DFT results

formula	space group	functional	remark	ΔH_mix relative to LaCl3 (P63/m) and YCl3 (P63/m) [meV/atom]
LaYCl6	P-6, #174	DFT-PBE	doubtful: the cell and its end members may not have kept one structure	15.87